First-principles data

Calculations on Na2ZnHfO4 (C2/m) (+3.6% shear strain between [010] and [100]) with r²SCAN yield an E_strain of 2.275 meV atom⁻¹ and a τ_shear of 1.757 GPa.